| Compound | Space group | Case | Method | Remark | Result |
|---|---|---|---|---|---|
| short-circuited Rh(111)/Hf₀.₅Zr₀.₅O₂(111)/Rh(111) capacitor with the film in the ferroelectric Pca2_1 phase | - | 6 cation planes thick, ordered alloy, fcc Rh strained to fit the film, abrupt single-domain model, polarization counted from cubic fluorite, with 1/2 O removed and 1/2 F added for each outermost cation at its top interface, polarized toward the top interface, planes counted from the interface that the polarization points away from | r2SCAN+rVV10 | not checked against measurements | average Bader charge of the cations in cation plane 1 2.59 e; average Bader charge of the cations in cation plane 2 2.67 e; average Bader charge of the cations in cation plane 3 2.67 e; average Bader charge of the cations in cation plane 4 2.67 e; average Bader charge of the cations in cation plane 5 2.67 e; average Bader charge of the cations in cation plane 6 2.49 e |
| V_O defect in the interface region of a-HfO₂ on a-SiO₂, interface model 2 | - | 1.2 Å into the amorphous SiO2 from interface 1, total charge 0, reaction: Si-Si + HF → Si-F + H-Si | HISS | one path at one site in one model; an end point may not be fully relaxed; may include a change elsewhere in the stack; the products have a lower arrangement; not checked against measurements | FS energy referenced to the separated reactants, neutral site and gas-phase HF -0.65 eV |
| rutile TiO₂ | P4₂/mnm | Ti-site Ir, charge +2, spin 3/2, about D2h symmetry, nucleus: O with 3 Ti at 1.95 to 1.97 Å, 3.54 Å from the atom with the most spin, mean of 4 alike | hybrid DFT (HSE06) | - | isotropic part of the ¹⁷O hyperfine tensor -0.75 MHz; uniaxial hyperfine constant b of the oxygen-17 nucleus (A∥ = a + 2b) 0.38 MHz; quadrupolar coupling constant χ of oxygen-17 1.81 MHz; η_EFG 0.77; Voronoi atomic spin population ρ 0.010 electrons; PAW-sphere p spin population of the atom 0.009 electrons |
| monoclinic (P21/c) HfO2 with Gd on 6.25% of the cation sites and compensating vacancies on 1.56% of the O sites | - | clamped to the polar phase's (001) plane at -2% biaxial strain, in its own lowest orientation, one quasi-random Hf30Gd2O63 cell | r2SCAN+rVV10 | not checked against measurements | relative energy (polar Pca2_1 film = 0) -12.0 meV per formula unit |
| amorphous Ga-Zn-O with Ga:Zn = 2:1 | - | Ga atom (bonded to 4 O; 3.72 Å from the defect) at interstitial H (charge +1; as a hydroxyl; nearest metals Zn at 2.4 Å, Zn at 2.5 Å, Ga at 2.6 Å, Zn at 2.7 Å and Ga at 3.0 Å) | LAK on r2SCAN geometries | such values missed their lab check; a learned potential made the glass; includes a lasting rearrangement of the glass | ⁷¹Ga quadrupole coupling C_Q (eQV_zz/h) -20.5 MHz |
| gaseous Si(NH2)(NMe2)3 | - | name: aminotris(dimethylamino)silane | binary-encounter-Bethe (BEB) theory on G0W0 levels//ωB97X-D3(BJ) | not checked against measurements | electron-impact TICS at 10 eV 0.845 Å²; electron-impact TICS at 12 eV 2.08 Å²; electron-impact TICS at 15 eV 5.03 Å²; electron-impact TICS at 20 eV 12.1 Å²; electron-impact TICS at 30 eV 22.3 Å²; electron-impact TICS at 50 eV 30.7 Å² |
| Si | Fd-3m | interstitial V at the Frank partial of interstitial type, Burgers vector 1/3⟨111⟩, line along ⟨110⟩, fault plane (111), core structure: 5/7 ring, with every atom fourfold, one defect per 15.4 Å of line | dielectric-dependent r2SCAN hybrid on r2SCAN geometries | the same calculation in r2SCAN missed its lab check | defect–dislocation binding energy at midgap E_F, q = 0 at the core and q = +1 in the bulk, positive for attraction 0.57 eV |
| Ru at the Cu(111)/α-Al₂O₃(0001) coincidence interface with O-terminated α-Al₂O₃ | - | minimum-energy site, areal solute density 1/0.72 nm⁻², commensurate 13:4 surface cells, θ = 13.9°, ε(Al₂O₃) = -4.2%, -4.2% | DFT (r2SCAN) | an idealized interface, with no sites tried inside the Al2O3; the host has moments that may be an artifact | d_min(Ru-O) at the Ru solute 1.95 Å; d_min(Ru-Cu) at the Ru solute 2.41 Å; Ru solute charge from Bader analysis 0.85 e; Hirshfeld magnetic moment on the Ru solute atom 0.44 Bohr magnetons; Voronoi polyhedral volume of the Ru solute atom 10.8 Å^3 |
| amorphous Al2O3 on amorphous SiO2 | - | O atom (bonded to 1 Si at 1.63 Å and 2 Al at 1.84 to 2.15 Å; 2.7 Å from the defect's centre; 0.3 Å into the amorphous SiO2 from the interface) at an O vacancy with added 2 H (charge 0; 1.3 Å into the amorphous Al2O3 from the interface) in a stack | PBEsol ΔSCF on HSE06 geometries | atoms' shifts narrowly missed their lab check; one small model of the interface; includes this model's interface dipole | ΔBE(O 1s) vs. the interior mean of defect-free amorphous Al₂O₃ 0.02 eV; ΔE_init(O 1s) relative to the mean binding energy inside defect-free a-Al₂O₃ -0.03 eV; ΔBE(O 1s), final-state component, w.r.t. avg. BE inside defect-free a-Al₂O₃ 0.05 eV |
| single Co adatom at an A step (with a square microfacet) of Pd(111) | - | - | transition-state theory on PBEsol | the same calculation in r2SCAN+rVV10 missed its lab check on barriers; the adatom is metastable, as it's lower once it enters or rearranges the surface; the prefactor is assumed, and may be tenfold off | k_ex,down per path (T = 25 °C) 7e+09 s⁻¹; k_ex,down per path (T = 100 °C) 2.4e+10 s⁻¹; k_ex,down per path (T = 250 °C) 9.5e+10 s⁻¹ |
| Ta₂C | P3̄m1 | vacancy-mediated migration of Nb, Ta-site substitutional–vacancy pair, vacancy also on the Ta site | optB86b-vdW on r2SCAN geometries | the same calculation in r2SCAN missed its lab check | activation energy of diffusion at a fixed vacancy concentration 2.96 eV |
| In-Ga-Zn oxide (amorphous, 5:1:3 metal atomic ratio) | - | In atom (with a share of the trapped electrons; neighbours O at 2.15, 2.18, 2.18 and 2.22 Å; nearest metal In at 2.90 Å; 1.77 Å from the defect) at an O vacancy holding one H (charge -1; as H on metal; the missing O was bonded to 4 In; nearest metals In at 1.7 Å, In at 1.8 Å, In at 2.2 Å, In at 2.4 Å and Zn at 3.2 Å) | r2SCAN ΔSCF | not checked against measurements; a learned potential made the glass; it may ionize in a larger cell; metals trap two of the electrons, and in HSE06 such forms are almost never as stable as charge +1; without the cell's charged background, about 0.2 eV higher per unit of positive charge | In 3d core-level binding energy shift relative to the In average in the defect-free film -0.29 eV |